DFT results

formula  space group  system  functional  remark  Griffith mode-I fracture toughness [MPa m^0.5]
Ti$_2$AlN  P6$_3$/mmc  cleavage along the (10$\bar{1}$0) plane, hexagonal MAX phase  DFT (r2SCAN)  this method missed its lab check; leaves out plastic flow and lattice trapping  1.10